DFT results

baddeleyite-type HfO2, Ta substitutional on Hf neighboring an Al substitutional on Hf, charge +1, spin 1/2, about C1 symmetry, nucleus: Hf with 7 O at 2.03 to 2.28 Å, 2.28 Å from the atom with the most spin | PBEsol on HSE06 geometries (remark: a lower, rearranged state exists; the isotropic part lacks core polarization) | ¹⁷⁷Hf isotropic hyperfine parameter a_iso: -12.6 MHz | ¹⁷⁷Hf anisotropic hyperfine parameter b (A∥ = a + 2b): -0.49 MHz